hydroxyl-covered (-111) face of monoclinic-phase HfO2 with 2.3 singly coordinated and 2.3 bridging OH species per nm², reaction MoO2Cl2 → MoO2Cl* + Cl* at a full inhibitor layer of butanethiol (bound by BuSH + OH* → C4H9S* + H2O; 3.8 per nm²), 1.31 nm² slab cell, gas phase at 10 Pa; transition-state theory on rev-vdW-DF2//r²SCAN+rVV10 (remark: not checked against measurements; from a constrained structure, not a true saddle; in the adsorbed product the ligand only bridges to the surface; the product can fall back, so it assumes a further step that takes 1 s; the top may be a constrained point on the way into the layer; the top of the way in, as none of the reaction's own was located; with estimated vibrations); log10 of the site-normalised net rate (s⁻¹) at 250 °C, parallel reactions not considered: -4.2; log10 of the site-normalised net rate (s⁻¹) at 400 °C, parallel reactions not considered: -6.2; log10 of the site-normalised net rate (s⁻¹) at 550 °C, parallel reactions not considered: -7.5